compound & symmetry & functional & remark & excess enthalpy over a mechanical mixture of Immm Sr$_3$SSe$_2$ and Immm Ca$_3$SSe$_2$ [meV/atom] \\
\hline
SrCa$_5$S$_2$Se$_4$ & C2/m & rev-vdW-DF2 & doubtful: it includes the strain energy of another functional's geometry & 8.036 \\
SrCa$_2$SSe$_2$ & Immm & vdW-DF-cx & - & 13.17 \\